With HSE06+SOC, we obtain for BiZnInS4 in Imma an intrinsic S at 900 K of -398 μV K⁻¹. With r2SCAN+SOC, we obtain for MgCd4Te5 in I-4m2 a Seebeck coefficient along a at zero doping and T = 900 K of -469 μV K⁻¹ and a Seebeck coefficient S_c of the undoped material at 900 K of -576 μV K⁻¹. With HSE06+SOC, we obtain for Sb2OSe2 in C2/m a Seebeck coefficient along the most conductive principal axis at 900 K without doping of -800 μV K⁻¹, an undoped Seebeck coefficient along the second-best conducting direction at 900 K of 226 μV K⁻¹ and an intrinsic S at T = 900 K along the principal axis with the smallest σ of 834 μV K⁻¹. With r2SCAN+SOC, we obtain for Hf2Pt2GaSb in I-42d (remark: The undoped crystal's own electrons and holes change the coefficient by 10 μV/K or more up to 10¹⁸ per cm³ at 900 K, and the second set's often at heavier doping and lower temperature too. Those values hang on the gap, and on giving electrons and holes the same relaxation time. HSE06 gives these bands a gap of 1.20 eV) an intrinsic S at 600 K of 34 μV K⁻¹ and an intrinsic S at 900 K of -10 μV K⁻¹.